Calculated properties

Ag8In2Sn (space group C2/m), (001) surface, 12.7 Å film / PET-MAD-S 1.6 (machine-learned potential) / surface formation energy 0.92 J/m2
tetragonal ordered TiIn0.5Ga0.5 (space group P4/mmm), (1 1 0) surface, 4.1 Å thick film / r2SCAN+D3(BJ) / vacuum work function 4.24 eV
Cs2RuCl6 (space group Fm-3m), (110) surface, 7.2 Å film / r2SCAN+D3(BJ) / electron affinity 5.53 eV
Mn3 Rh1, (111) slab, thickness of about 8 Å, with substitution of the outermost Mn by Fe / optPBE-vdW (remark: doubtful) / magnetization M 0.23 μB/atom
triclinic ordered Ta0.375Nb0.625P (space group P1), Ge_P (site 1 of 5), substituted fraction x = 1/16 / vdW-DF3-opt1 (remark: doubtful: it includes the strain energy of another functional's geometry) / substitution energy 1.79 eV
monoclinic Ir2 Lu5 (space group C2/c), (0 0 1) surface, 7.0 Å thick film / HISS / calculated Eg 0.00 eV
tetragonal O4 Sr2 Tc1 (space group I4/mmm), (0 0 1) surface, 12.8 Å thick film / DFT (LDA) / vacuum work function 2.33 eV
monoclinic Co1 Ge2 Ni7 Si2 (space group Pm), Al_Ni (next to 1 Co, 1 Ge, 7 Ni and 4 Si), substituted fraction x = 1/14 / DFT-PBEsol / substitution energy 0.84 eV
monoclinic Mo3 Ta5 (space group C2/m), Ti_Ta (site 3 of 3), substituted fraction x = 1/15 / r2SCAN+SOC (remark: doubtful: it includes the strain energy of another functional's geometry) / substitution energy 0.19 eV
tetragonal Cu8 Ni1 (space group I4/mmm), (0 0 1) surface, 5.3 Å thick film / DFT-PBEsol (remark: doubtful) / electronic density of states near the Fermi level (within about 0.2 eV) 0.431 states/eV per atom
orthorhombic Ag5 Cu1 Sn2 (space group Fmm2), V_Cu^×, 32-atom simulation cell / DFT-r2SCAN / mean outward displacement of first-shell atoms from the defect site 0.000 Å / maximum host-atom displacement Δr_max 0.131 Å
orthorhombic Al1 Cu1 In1 (space group Ima2) / DFT-PBEsol / V/N 16.9 Å3/atom
orthorhombic Pd5 Sn1 (space group Cmme) / r2SCAN+SOC (remark: doubtful: it includes the strain energy of another functional's geometry) / formation energy per atom -0.36 eV/atom
tetragonal Ni2 Sb2 Sm1 (space group P4/nmm) / PBEsol+DMFT (remark: not the ground state) / largest long-lived d-shell local moment in the paramagnetic state 0.054 Bohr magnetons / largest instantaneous d-shell magnetic moment 0.947 Bohr magnetons / quasiparticle mass renormalisation 1.187
monoclinic Ag4 Au3 (space group C2/m), (1 0 0) surface, 12.3 Å thick film / optB86b-vdW (remark: doubtful: it includes the strain energy of another functional's geometry) / surface formation energy 1.23 J/m2
tetragonal Al1 Cl1 H4 Na2 O4 (space group P4/nmm), N_O, substituted fraction x = 1/16 / BLYP / total magnetization of the cell 1 Bohr magnetons / largest on-site spin moment 0.826 Bohr magnetons
tetragonal Mg5 Pd1 (space group P4/mmm), (1 0 1) surface, 12.4 Å thick film / DFT-HSE06 (remark: doubtful: it includes the strain energy of another functional's geometry) / surface formation energy 0.85 J/m2
trigonal Cu1 Pt2 (space group P3m1), Pt_Cu^× (next to 3 Cu and 9 Pt), 36-atom simulation cell / DFT-HSE06 / electronic density of states near the Fermi level (within about 0.4 eV) 0.539 states/eV per atom
Ca2AgZn5 (space group P21/m), neutral Zn vacancy (8-fold site), 32-atom cell / DFT-HSE06 / electronic density of states near the Fermi level (within about 0.4 eV) 0.396 states/eV per atom
tetragonal ordered Hf0.5Ti1.5Pd (space group P4mm), V_Pd^× (8-fold site), 24-atom simulation cell / DFT-HSE06 / electronic density of states near the Fermi level (within about 0.4 eV) 0.632 states/eV per atom
hexagonal In1 La1 Ru1 (space group P-62m), (10-10) surface, 6.4 Å thick film / DFT-HSE06 / vacuum work function 2.80 eV
Ta4GaGeC2 (space group P-6m2) / SevenNet-l3i5 (machine-learned potential) / lowest zone-center optical phonon frequency (negative if imaginary) 51.19 cm⁻¹
monoclinic Ba4 Bi5 Pb1 Sn1 (space group Pm) / HISS / calculated Eg 0.00 eV
tetragonal LaVO4, W_V, doped with 25% tungsten / DFT-r2SCAN / total magnetization of the cell 0.926 Bohr magnetons / largest on-site spin moment 0.202 Bohr magnetons
In6Ga2Bi (space group C2/m) / OFR2 / calculated Eg 0.00 eV
trigonal ordered SnS0.75Se0.5Te0.75 (space group P3m1) / r2SCAN+SOC / electronic density of states near the Fermi level (within about 0.4 eV) 0.222 states/eV per atom
monoclinic Al1 O4 W1 (space group C2/m), Br_O (site 2 of 3), substituted fraction x = 1/24 / r2SCAN+rVV10 / total magnetization of the cell 1 Bohr magnetons / largest on-site spin moment 0.179 Bohr magnetons
K5AuCl4 (space group C2/m), (010) surface, 6.7 Å film / optPBE-vdW / electron affinity 2.09 eV
SrMnAsO6 (space group P312), neutral O interstitial, 27-atom cell, from the pure elements / DFT-r2SCAN (remark: doubtful: the run may have ended in a false, metastable or unconverged electronic or spin state) / E_form 0.77 eV
tetragonal Ba2 In3 Sn1 Zn4 (space group P-4m2), Au_Zn (site 2 of 3), substituted fraction x = 1/16 / r2SCAN+SOC / electronic density of states near the Fermi level (within about 0.4 eV) 0.396 states/eV per atom
ZnInGeAs3 (space group Cm), Ga substituting for Zn, 1 in 6 / DFT-r2SCAN / length of lattice vector a 13.55 Å / lattice constant b 4.160 Å / unit cell dimension c 5.791 Å / average of the 4 shortest interatomic distances from the doping site 2.478 Å / atomic volume change ΔΩ/Ω0 0.583 %
La6HfSc2 (space group Immm) / MS0 / electronic density of states near the Fermi level (within about 0.4 eV) 1.428 states/eV per atom / La2Sc–La2Hf mixing energy (Immm endmembers as reference) 2.506 meV atom⁻¹